{"compound": "single N-for-O substitution in an amorphous InGaZnO4 model obtained by cooling at 270 K ps⁻¹", "system": "O site originally coordinated by Ga (1.82 Å) and two In (2.14 and 2.32 Å)", "method": "HSE06 (relaxed in HSE06)", "remark": "a learned potential made the glass; not checked against measurements, and a related check on crystals missed; the RPA puts such levels lower in energy; one site in one model", "E_CBM - E(+/-) [eV]": 0.63}
{"compound": "(101)-oriented alpha-cristobalite SiO2 with 4.9 Q3 Si-OH surface sites per nm²", "system": "band of the Si-H stretch of SiH3 bonded to O (the lower in wavenumber of 2 such; one mode per cell) at the reacting site before the step O-SiH3* + H2O → O-SiH2(OH)* + H2 (earlier: SiH3(NiPr2) binds at O-H and loses NiPr2 as HNiPr2), lateral cell size 1.6 nm²", "method": "rev-vdW-DF2", "remark": "such values missed their lab check in r2SCAN+rVV10", "harmonic normal-mode frequency [cm^-1]": 2127}
{"compound": "monoclinic hafnium dioxide", "space_group": "P21/c, monoclinic", "system": "Hf-site Ir, net magnetization 1 μB (q = -4), 0 μB (q = -5), metastable geometry for q = -4", "method": "HSE06 + one-dimensional multiphonon theory", "remark": "it has rearranged away from the named sites; one charge is never the lowest (negative U); the repulsion is overstated; such values missed their lab check badly, and real capture can be far faster", "electron-capture cross section of the -4 charge state at room temperature, direct multiphonon process [cm²]": 1.7e-21, "electron-capture cross section of the -4 charge state at 150 K, direct multiphonon process [cm²]": 1.7e-23, "electron-capture cross section of the -4 charge state at 450 K, direct multiphonon process [cm²]": 1.4e-20, "electron capture coefficient Cn at room temperature by direct multiphonon capture, initial charge state -4 [cm³/s]": 1.6e-14, "Ea of the electron capture cross section around 300 K, defect initially in charge state -4 [eV]": 0.15}